With r2SCAN+rVV10, we obtain for the reaction BH3(g) + Cl* → BH2* + HCl(g) (exchange with a surface group; the two bonds swap partners) at a surface Ge atom on Ge(111) surface covered with adsorbed chlorine (1.25 nm² surface cell) (remark: not checked against measurements) a precursor-state adsorption energy before reaction (negative = bound) of -0.25 eV, a reaction energy with both reactants and products at infinite separation of 0.31 eV, an energy of the adsorbed products relative to the separated reactants, before desorption of 0.17 eV and a product desorption energy of 0.14 eV. Calculations on the reaction O-AlMe2* + MeNH2 → O-AlMe(NHMe)* + CH4 (co-reactant's ligand exchange; following O-H* + AlMe3 → O-AlMe2* + CH4; the grafted Al is bonded to one O and one OH of the surface) on α-cristobalite SiO2(101) with 4.9 single silanols per nm² (1.63 nm² cell) with RPBE//r2SCAN+rVV10 (remark: not checked against measurements; includes a rearrangement of the surface) yield an energy of adsorption of the unreacted species (exothermic taken as negative) of -0.85 eV. With RPBE//r2SCAN+rVV10, we obtain for the reaction Ga(C2H5)3(g) → Ga(C2H5)2* + C2H5* (dissociative adsorption; Ga(C2H5)2 goes to the N atom and C2H5 to the In atom) at two bonded surface atoms (bare In and bare N) on clean InN(10-10) (1.61 nm² cell) (remark: not checked against measurements) a precursor-state adsorption energy before reaction (negative = bound) of -0.29 eV and a reaction energy ΔE, separated reactants → product of -1.13 eV. With RPBE//r2SCAN+rVV10, we obtain for the reaction N-Zr(NEtMe)3* + N2H4 → N-Zr(NEtMe)2(NHNH2)* + HNEtMe (co-reactant's ligand exchange; following N-H* + Zr(NEtMe)4 → N-Zr(NEtMe)3* + HNEtMe; the grafted Zr is bonded to one NH and one NH2 of the surface) on β-Si$_{3}$N$_{4}$(0001) slab with 6.0 NH$_{2}$ and 6.0 NH surface sites per nm² (1.50 nm² supercell) (remark: not checked against measurements; includes a rearrangement of the surface) an energy of adsorption of the unreacted species (exothermic taken as negative) of -0.12 eV.